Simulation summary

Calculations on a surface Hf atom (bonded to 5 O, and to O of the adsorbate; 1.1 Å below the adsorbate-free surface's top heavy atom) beside intact adsorbed CF3COOH on clean monoclinic HfO2(-111) slab (coverage = 0.76/nm2) with r2SCAN+rVV10 (remark: at best metastable, as a reacted form is lower; a bond of the surface opens) yield a smallest bonded Hf–O distance of 2.03 Å, a longest Hf–O bond of 2.24 Å and a Hf–O bond length to the adsorbate of 2.05 Å.